First-principles data

A surface Mg atom (bonded to 5 O, and to N of the adsorbate; 0.1 Å above the adsorbate-free surface's top heavy atom) beside intact adsorbed NH3 on clean MgO(100) (areal coverage of 0.71 per square nanometer) was studied in r2SCAN ΔSCF on r2SCAN+rVV10 geometries (remark: its calibration, in a metal, may not carry over), where its Mg 2p3/2 core ionization energy (relative to the vacuum level of the surface with no adsorbate, calibrated using one experimental peak) equals 53.55 eV. A Mg atom (in C5H5Mg; bonded to 5 C, and to 3 O of the surface) of the adsorbed product of the step O-H* + MgCp2 → O-Mg(C5H5)* + CpH on surface-hydroxylated (0001) α-Al$_{2}$O$_{3}$ (areal density of bridging OH = 15.3 nm⁻²) (areal coverage of 0.73 per square nanometer) was studied in HSE06 ΔSCF on r2SCAN+rVV10 geometries (remark: its lab check passed, but had no case like this; its calibration, in a metal, may not carry over; the product may have lower forms), where its Mg 2p3/2 core ionization energy (relative to the vacuum level of the surface with no adsorbate, calibrated using one experimental peak) equals 53.89 eV.